Pb2MoWO8 (space group I-4) (-3% uniaxial strain along [110], other dimensions held) was studied in PBEsol, where its mean distance to the nearest neighbour equals 1.912 Å, its shortest distance from Pb to its first shell of neighbours equals 2.531 Å and its longest distance from Pb to its first shell of neighbours equals 2.611 Å.

Within PBEsol, PdLa2O4 (space group I4/mmm) (same cell size and shape as La2CuO4) is found to have a mean distance to the nearest neighbour of 2.073 Å and a mean distance from the Pd site to its 4 nearest neighbours of 1.885 Å.

CdZnSeTe (space group R3m) (on the lattice of PbZnSeTe) was studied in PBEsol, where its mean distance to the nearest neighbour equals 2.788 Å and its mean distance from the Cd site to its 6 nearest neighbours equals 3.022 Å.

Within PBE, BN (space group F-43m) (uniaxially strained by +2.4% along [110], zero transverse strain) is found to have a mean distance to the nearest neighbour of 1.570 Å, a shortest distance from B to its first shell of neighbours of 1.570 Å and a longest distance from B to its first shell of neighbours of 1.595 Å.